Simulation summary

Sc2Ir3Al [P63/mmc, no. 194]; r²SCAN; energy of formation -1.02 eV/atom
NpOBr4 [I4/m, no. 87]; r²SCAN+rVV10; energy of formation -1.53 eV/atom
La2RuZn3 [R-3m, no. 166]; r²SCAN; energy of formation -0.30 eV/atom
Y2CoGa4Ge2 [I4/mmm, no. 139]; r²SCAN; energy of formation -0.59 eV/atom
Rb3Ac2ScTe6 [C2/m, no. 12]; r²SCAN+rVV10; energy of formation -1.64 eV/atom
FrAgNpSe3 [Cmcm, no. 63]; r²SCAN+rVV10; energy of formation -1.33 eV/atom
LaCoZnGa2 [P4/mmm, no. 123]; r²SCAN; energy of formation -0.41 eV/atom
LaInBi2 [P4/mmm, no. 123]; r²SCAN+rVV10; energy of formation -0.58 eV/atom
C7H13Cl2N3O2 [P21]; r²SCAN+rVV10; energy of formation -0.40 eV/atom
Y3Mg3AgGa2 [P-62m]; r²SCAN; energy of formation -0.52 eV/atom
CoPd4Pt4 [I4/mmm, no. 139]; r²SCAN; energy of formation -0.06 eV/atom
SnHBr3 [P21/c, no. 14]; r²SCAN+rVV10; energy of formation -0.57 eV/atom
Zr4InN2 [Cmcm, no. 63]; r²SCAN; energy of formation -1.23 eV/atom
La2Fe5B4 [Fmmm]; r²SCAN; energy of formation -0.18 eV/atom
Cs2ZnSiTe4 [Fddd]; r²SCAN+rVV10; energy of formation -0.76 eV/atom
C33H34BLiN2O6 [P1, no. 1]; r²SCAN+rVV10; energy of formation -0.25 eV/atom